Calculated properties

Q: What does PBEsol, for the best-conducting or the mean polarisation give for Sc4Zn (space group C2/m) (wavelength: 633, thickness: 10) (remark: above a zero of ε1 at 1.29 eV that is too damped to count)?
A: The energy of the lowest plasmon for the best-conducting or the mean polarisation is 12.72 eV.

Task: estimate the r²SCAN, for the best-conducting or the mean polarisation result for B2Fe7Sc3 (space group R-3m).
Answer: energy of the lowest plasmon for the best-conducting or the mean polarisation 9.56 eV

Q: What does r²SCAN, for the best-conducting or the mean polarisation give for Al2CCoTa3 (space group Fd-3m) (remark: above a zero of ε1 at 0.30 eV that is too damped to count)?
A: The energy of the lowest plasmon for the best-conducting or the mean polarisation is 20.34 eV.

Task: estimate the r²SCAN, for the best-conducting or the mean polarisation result for Ba2GaPt (space group R3m) (remark: above a zero of ε1 at 0.77 eV that is too damped to count).
Answer: energy of the lowest plasmon for the best-conducting or the mean polarisation 3.67 eV

Task: estimate the r²SCAN, for the best-conducting or the mean polarisation result for HfTaC2 (space group I41/amd) (remark: above a zero of ε1 at 1.96 eV that is too damped to count).
Answer: energy of the lowest plasmon for the best-conducting or the mean polarisation 22.49 eV

Q: What does r²SCAN+rVV10, for the best-conducting or the mean polarisation give for B4ScTi (space group P6/mmm) (remark: above a zero of ε1 at 1.24 eV that is too damped to count)?
A: The energy of the lowest plasmon for the best-conducting or the mean polarisation is 21.34 eV.

Task: estimate the PBEsol, for the best-conducting or the mean polarisation result for Pt2SnY (space group P63/mmc) (wavelength: 555, thickness: 200) (remark: above a zero of ε1 at 2.11 eV that is too damped to count).
Answer: energy of the lowest plasmon for the best-conducting or the mean polarisation 12.92 eV

Task: estimate the r²SCAN+rVV10, for the best-conducting or the mean polarisation result for T1-pentamolybdenum trisilicide (remark: above a zero of ε1 at 0.51 eV that is too damped to count).
Answer: energy of the lowest plasmon for the best-conducting or the mean polarisation 22.35 eV

Q: What does r²SCAN, for the best-conducting or the mean polarisation give for titanium tin carbide MAX phase (remark: above a zero of ε1 at 1.31 eV that is too damped to count)?
A: The energy of the lowest plasmon for the best-conducting or the mean polarisation is 16.15 eV.

Q: What does r²SCAN, for the best-conducting or the mean polarisation give for As4Ca3Ni4 (space group Immm) (remark: above a zero of ε1 at 0.81 eV that is too damped to count)?
A: The energy of the lowest plasmon for the best-conducting or the mean polarisation is 16.16 eV.

Task: estimate the r²SCAN, for the best-conducting or the mean polarisation result for Al4Fe5Si (space group P4/mmm) (remark: above a zero of ε1 at 1.46 eV that is too damped to count).
Answer: energy of the lowest plasmon for the best-conducting or the mean polarisation 19.68 eV

Task: estimate the r²SCAN, for the best-conducting or the mean polarisation result for CaYZn4 (space group Imm2) (wavelength: 633, thickness: 10) (remark: above a zero of ε1 at 3.09 eV that is too damped to count).
Answer: energy of the lowest plasmon for the best-conducting or the mean polarisation 12.56 eV

Task: estimate the r²SCAN, for the best-conducting or the mean polarisation result for La2Ni3Si4Zn (space group P-4m2) (remark: above a zero of ε1 at 1.43 eV that is too damped to count).
Answer: energy of the lowest plasmon for the best-conducting or the mean polarisation 15.30 eV

Task: estimate the r²SCAN, for the best-conducting or the mean polarisation result for Nb3Mo2Ru (space group Cmmm) (remark: above a zero of ε1 at 1.02 eV that is too damped to count).
Answer: energy of the lowest plasmon for the best-conducting or the mean polarisation 10.82 eV

Task: estimate the r²SCAN, for the best-conducting or the mean polarisation result for A15 Nb3Sb (remark: above a zero of ε1 at 0.17 eV that is too damped to count).
Answer: energy of the lowest plasmon for the best-conducting or the mean polarisation 20.12 eV

Task: estimate the r²SCAN, for the best-conducting or the mean polarisation result for Al6Co (space group Cmcm).
Answer: energy of the lowest plasmon for the best-conducting or the mean polarisation 17.37 eV